Simulation summary

Task: estimate the DFT-HSE06 result for KDyO₂ in R-3m.
Answer: volumetric mass density 6.04 g/cm³ and signed distance to the hull of all other phases (positive above) -137 meV per atom
Measurements on KDyO2 (R-3m) find a density of 6.01 g/cm³ (α-NaFeO2 type, X-ray density).